Formula & Space group & Case & Functional & Quadrupolar coupling constant C$_{Q}$ of ¹¹⁵In [MHz] & Quadrupole asymmetry parameter & Atomic spin population (Voronoi partitioning) [electrons] & l = 0 projected spin population in the atom's PAW sphere [electrons] & Atomic p spin population ρ$_{p}$ (PAW sphere) [electrons] \\
\hline
bixbyite In2O3 & Ia-3 & Mo on In's site next to Si on In's site, charge +2, spin 1, on the In site with 6 O at a mean 2.19 Å and the In site with 6 O at a mean 2.19 Å, about C1 symmetry, nucleus: In with 6 O at 2.13 to 2.29 Å, 3.34 Å from the atom with the most spin & HSE06 & 115 & 0.87 & 0.010 & 0.008 & 0.004 \\